Calculated properties

With PET-OMAD-S (machine-learned potential), we obtain for Ca₃PBr₃ (Pm-3m) a shear modulus (Hill average) of 26.74 GPa, a Young's modulus (Hill average) of 65.82 GPa, an elastic constant C11 of 95.49 GPa, an elastic constant C12 of 13.33 GPa, an elastic constant C44 of 19.93 GPa and a Poisson's ratio (Hill average) of 0.231.
Calculations on Ag₃Br₅ (C2/m) with PET-OMat-S (machine-learned potential) yield a shear modulus (Hill average) of 5.73 GPa, a Young's modulus (Hill average) of 14.60 GPa, a highest zone-centre vibration of the computed cell of 203.5 cm⁻¹, a Poisson's ratio (Hill average) of 0.274, a longitudinal speed of sound in a polycrystal of 1.950 km/s and a transverse speed of sound in a polycrystal of 1.088 km/s.